At the r2SCAN meta-GGA level, WMoN2 (Pmma) (+2% uniaxial strain along [010]) shows a density of states within about 0.2 eV of the Fermi level of 0.399 states/eV per atom, an energy relative to the unstrained cell of 6.115 meV/atom and a uniaxial stress, positive in tension of 9.790 GPa.